Calculated properties

the bimolecular gas-phase exchange GaH2F + SiH4 → GaH3 + SiH3F was studied in ωB97X-D3(BJ), where its length of the newly formed Ga–H bond in the first product equals 1.57 Å, its Mayer bond index for the Ga-H bond formed in the first product equals 0.96, its Hirshfeld charge q(Ga) in the first product equals 0.40 e, its length of the newly formed Si–F bond in the second product equals 1.61 Å, its Mayer bond order (MBO) of the newly formed Si–F bond in the second product equals 1.06 and its Hirshfeld atomic charge of Si in the second reaction product equals 0.43 e.